Compound & Space group & expt. & Theory & Shear elastic modulus [GPa] & E-modulus [GPa] \\
\hline
Cu2HgO3 & C2/c & - & r²SCAN & 17 & 46 \\
Ta6Mo12Ga5AlB24 & Pmm2 & - & r²SCAN & 186 & 456 \\
Ta2VO6 & P42/mnm & - & r2SCAN+U & 93 & 243 \\
KV2I6 & C2/m & - & r2SCAN+U+rVV10 & 8 & 20 \\
cubic In4C4PH12ClF12 & F-43m, #216 & - & r²SCAN & 21 & 57 \\
cubic CsW4O12 & Im-3m, #229 & - & r²SCAN & 141 & 353 \\
rhombohedral Fe2Ir3 & R-3m, #166 & - & r²SCAN & 142 & 362 \\
orthorhombic La2Cu2O5 & Pnma, #62 & - & r2SCAN+U & 42 & 111 \\
triclinic BaIrO5 & P-1, #2 & - & r2SCAN+rVV10 & 32 & 83 \\
rhombohedral Sm2Cr2Co15 & R-3m, #166 & - & r²SCAN & 60 & 159 \\
LuCo & I41/amd & - & r²SCAN & 44 & 112 \\
orthorhombic CuNi3O4 & Cmmm, #65 & - & r2SCAN+U & 90 & 235 \\
YCo2GaO5 & P63/mmc & - & r²SCAN & 52 & 140 \\
hexagonal CoNi & P-6m2, #187 & CoNi (fcc, Fm-3m): shear modulus = 69.6 GPa, Young's modulus = 183.4 GPa (tensile test) & GGA-PBEsol & 112 & 290 \\
tetragonal K2Ba3Nb2Re2O13 & I4/mmm, #139 & - & r²SCAN & 86 & 220 \\
Cd4MnFe4Al6S20 & I-42m & - & r²SCAN & 20 & 52 \\
orthorhombic Y2ReC2 & Pnma, #62 & - & r²SCAN & 77 & 193 \\
triclinic La2FeVO6 & P-1, #2 & - & r2SCAN+U & 55 & 149 \\
cubic silver(I) hexafluorophosphate (AgPF6) & Fm-3m, #225 & - & r²SCAN & 5 & 14 \\
tetragonal MnRhO4 & I41md, #109 & - & r²SCAN & 112 & 293 \\
Os12Ir5B17 & P-6m2 & - & r²SCAN & 178.7 & 460 \\
tetragonal Ti2VRu6Ge3 & I4/mmm, #139 & - & GGA-PBEsol & 126 & 326 \\
ThFe4Si & P3m1 & - & r²SCAN & 52 & 136 \\
alpha-cristobalite GeO2 & P41212 & GeO2 (amorphous, glass): Young's modulus = 43.3 GPa; GeO2 (rutile structure, P42/mnm): shear modulus = 150.8 GPa (298 K, isotropic average) & r²SCAN & 26 & 54 \\